First-principles data

B3AlP3As (Pmm2) / DFT (PBEsol) / compression modulus 131 GPa